First-principles data

## monoclinic Ba2GeSe2TeS (Pm, monoclinic)
GGA-PBEsol results
remark: doubtful: the cell and its end members may not have kept one structure
energy of mixing from Ba2GeSe2Te2 and Ba2GeSe2S2 in the P21/m structure: 17.89 meV/atom